Simulation summary

NbVO$_{4}$ (niobium vanadium oxide) (C222$_{1}$) / r2SCAN+U / m$_{h}$* along b 0.87 m₀ / m*$_{h}$,a 0.99 m₀ / hole eff. mass (c direction) 6.9 m₀
Ba$_{3}$As$_{14}$ (barium arsenide) (P2$_{1}$/c) / r2SCAN+rVV10 / valence-band hole effective mass at an angle of 15° to the reciprocal axis a* 0.68 m₀ / hole effective mass at 15° from the c axis 1.7 m₀ / m$_{h}$* along b 6.0 m₀
FeIO$_{6}$Pb (P312) / r²SCAN / hole eff. mass (ab plane) 2.5 m₀ / hole eff. mass (c direction) 1.5 m₀
ordered Mg$_{0.5}$Zn$_{0.5}$GeO$_{3}$ (C2/c) / r²SCAN / hole effective mass m$_{h}$* at 2° to the [10$\bar{1}$] axis 1.8 m₀ / hole mass 23° off the ab-plane normal 7.9 m₀ / m$_{h}$* along b 8.3 m₀
K$_{2}$NaAs (potassium sodium arsenide) (P6$_{3}$/mmc) / r2SCAN+rVV10 / hole eff. mass (ab plane) 2.0 m₀ / hole eff. mass (c direction) 4.1 m₀
MgSnP$_{14}$ (magnesium tin phosphide) (Pnma) / r²SCAN / m$_{h}$* along b 0.72 m₀ / hole eff. mass (c direction) 1.8 m₀ / m*$_{h}$,a 4.0 m₀
perovskite-type RbNbO3 (Amm2) / r²SCAN / m*$_{h}$,a 1.4 m₀ / hole eff. mass (c direction) 2.6 m₀ / m$_{h}$* along b 2.7 m₀
ErZn$_{3}$P$_{3}$ (erbium zinc phosphide) (P6$_{3}$/mmc) / r²SCAN / hole eff. mass (ab plane) 0.36 m₀ / hole eff. mass (c direction) 0.78 m₀